Computed values

Compound & Space group & Case & Theory & Remark & Result \\
\hline
YMg4Cu & Cmmm & neutral Cu vacancy, Cu-rich & r²SCAN & - & unrelaxed formation energy 1.00 eV; change of net moment 0.0 μB \\
beta-Y2Si2O7 & - & arsenic on the silicon site (As_Si) & r²SCAN with HSE06 band edges & - & zero phonon line (hole capture at charge -1) 3.46 eV; relaxation energy (hole capture at charge -1) 1.54 eV; mean phonon energy (hole capture at charge -1) 60 meV; lower bound on the Huang Rhys factor (hole capture at charge -1) 25.5; classical barrier to nonradiative capture (hole capture at charge -1) 0.60 eV; emission peak if radiative (hole capture at charge -1) 1.92 eV \\
BaBi2O6 & Fddd & (010) surface, ending in BaBi2O6 over BaBi2O6 & r²SCAN & - & surface energy 0.75 J/m2 \\
Ca3InN3 & Cmcm & (010) surface, ending in Ca over Ca2N3 & r²SCAN & - & outer atoms move out from slab middle (Ca) 0.24 Å \\
BiPtSe & P213 & neutral Bi vacancy, Bi-rich & r²SCAN & - & formation energy 2.03 eV \\
AlSr2BaO4F & I4/mcm, no. 140 & vacancy on the strontium sublattice (V_Sr), defect formation energy minimized over growth conditions & r²SCAN with HSE06 band edges & further charges may be stable & formation energy with Fermi level in mid gap -0.82 eV \\
La2Ni2In & Pbam & dilute Hf solute & r²SCAN & it replaces La & heat of solution at saturation 1.11 eV; change of volume -15.0 Å³ per solute atom \\
(101) NiMgO2 surface & I4_1/amd, no. 141 & NiO termination above MgO & r²SCAN+U & - & surface energy 1.84 J/m2 \\
ZnTe & - & antimony hopping between interstitial positions, charge state +1 & r²SCAN & this method missed its lab check & migration barrier (in all three dimensions) 0.66 eV \\
CuPN2 & I-42d & interstitial Li, in equilibrium with the phases into which the crystal would decompose & r²SCAN with HSE06 band edges & - & formation energy with Fermi level in mid gap 3.94 eV \\
Al3InN4 & Cm, no. 8 & aluminum hopping between interstitial positions, ion charge: 3, path: the easiest that leads in all three directions & r²SCAN on a learned potential's paths & - & migration barrier in all three directions 1.65 eV \\
CuCaSF & P4/nmm, no. 129 & vacancy on the fluorine sublattice (V_F) & r²SCAN with HSE06 band edges & - & unpaired electrons (charge +1) 0.00; unpaired electrons (charge 0) 1 \\
AgScSe2 & P-3m1 & Sc vacancy, in the growth that favours it most & r²SCAN with HSE06 band edges & further charges may be stable & formation energy with Fermi level at valence band top (charge +1) 2.21 eV; formation energy with Fermi level at valence band top (charge -2) 2.34 eV; formation energy with Fermi level at valence band top (charge -3) 2.44 eV \\
CaGeO3 & P-1, no. 2 & vanadium on the germanium site, Wyck. 2i, x/a = 0.28, y/b = 0.77, z/c = 0.5 & r²SCAN with HSE06 band edges & - & unpaired electrons (charge +1) 0.00; unpaired electrons (charge 0) 1; unpaired electrons (charge -2) 1 \\
Dy2OS2 & P2_1/c, no. 14 & fluorine on the oxygen site (F_O), defect formation energy minimized over growth conditions & r²SCAN with HSE06 band edges & further charges may be stable & formation energy with Fermi level at valence band top (charge +1) -2.15 eV \\
baddeleyite-type HfO2 & - & calcium–calcium complex (Ca_Hf–Ca_Hf) & HSE06 & the host may rearrange around Ca_Hf–Ca_Hf(0); the host may rearrange around Ca_Hf(0) & binding energy (positive if they attract) (Fermi level at the host's own trapped hole's level) 0.36 eV; binding energy (positive if they attract) (between neutral defects) 0.36 eV \\
Ag2ZnSiSe4 & I-4 & interstitial H & r²SCAN with HSE06 band edges & - & transition level above valence band (+1/-1) 1.27 eV; transition level below conduction band (+1/-1) 0.70 eV \\
ReO3-type ScF3 & - & vacancy on the fluorine sublattice (V_F) & r²SCAN with HSE06 band edges & - & zero phonon line (hole capture at charge 0) 6.99 eV; relaxation energy (hole capture at charge 0) 1.92 eV; mean phonon energy (hole capture at charge 0) 52 meV; lower bound on the Huang Rhys factor (hole capture at charge 0) 36.8; classical barrier to nonradiative capture (hole capture at charge 0) 3.34 eV; emission peak if radiative (hole capture at charge 0) 5.07 eV \\
(10-10) Al2BaSi2O8 surface & P-3, no. 147 & half a layer of BaO2 termination above AlSiO & r²SCAN & - & filled surface states above valence top 1.79 eV; tensile surface stress averaged over directions 1.4 N/m \\
CdZn3S4 & P-43m & neutral Zn vacancy, Zn-rich & r²SCAN & - & formation energy 4.60 eV \\
(001) Pr2SiO4CN2 surface & P-1, no. 2 & ON termination above Pr, from the bulk band edges & HSE06 & 4f levels left out & ionization energy 6.07 eV \\
Ba3P4O13 & P-1 & (010) surface, ending in half a plane of Ba over O & r²SCAN & - & mean surface energy 0.57 J/m²; filled surface states above valence top 0.37 eV; mean tensile surface stress averaged over directions 0.3 N/m \\
YPbCsO3 & P2_1/m, no. 11 & - & r²SCAN+rVV10 & - & formation energy -2.42 eV/atom \\
IrCoSr3O6 & R-3c, no. 167 & - & r²SCAN & - & volume 13.4 Å³/atom \\